We ran r2SCAN on the (101) face of NiZnAl4 [P4/mcc, #124] (no spin) and found that its work function φ is 4.5 eV. When the (101) face of ZrO [C2/m, #12] is calculated with r2SCAN, the work function φ is 2.5 eV.